We ran r2SCAN on the (010) face of Ti₂NbCN₂ (Imm2) (4.3 Å film) and found that its γ_surf is 1.61 J/m2.